Simulation summary

Crystal; Symmetry; Case; Functional; Remark; Result
K2 Nb1 O6 Ta1; P4/mmm, No. 123; [100]–[001] shear strain: +3.6%; AM05; doubtful; harmonic mean of the directional hole effective masses 1.499 m₀
vacancy-ordered double perovskite Rb2PdCl6; -; -; revPBE; -; electron effective mass m* 0.91 m₀
Mo1 Ta1; R-3m, No. 166; +1.5% biaxial strain parallel to (0001); r2SCAN; -; "DOS within ~0.2 eV of EF 0.782 states/eV per atom; direction-averaged in-plane stress σip (positive for tension) 4.602 GPa"
Mo1 Se4 W1; -; 2D sheet, uniaxially strained by +2.4% along a shortest lattice vector; PW91; -; VBM depth below vacuum 5.32 eV
S1 Te1 W1; R3m, No. 160; under 4 GPa; vdW-DF-cx; -; harmonic mean of the directional hole effective masses 0.702 m₀
Cd1 Mg1 Te4 Zn2; Cm, No. 8; +2.25% biaxial strain parallel to (001); PBE; -; electron effective mass m* 0.09 m₀
Cu2 Mn1 Ni2; I4/mmm, No. 139; -; PBEsol; -; E_form 0.13 eV atom⁻¹
Se1 Sn1; -; 2D sheet, +1.2% in-plane biaxial strain; r2SCAN; -; VBM depth below vacuum 4.87 eV